DFT results

compound, method, remark, result
face-centered cubic Au(111)/vacancy-ordered double perovskite Cs2ZrCl6(111) stack, r2SCAN+rVV10 with HSE06 band edges, this method failed a lab check: a barrier's change between two metals on one substrate, n-type SBH 1.70 eV; p-type SBH 3.22 eV
Ga deposited on InP(110), r2SCAN meta-GGA, -, γ_int 0.517 J/m²